Task: estimate the GW (G0W0@PBEsol) result for ScGaPAs (R3m, rhombohedral).
Answer: calculated smallest direct gap 1.865 eV

Q: What does DFT (PBEsol) give for half-Heusler LiAlSi (remark: without LO-TO splitting)?
A: The top optical phonon is 372 cm-1.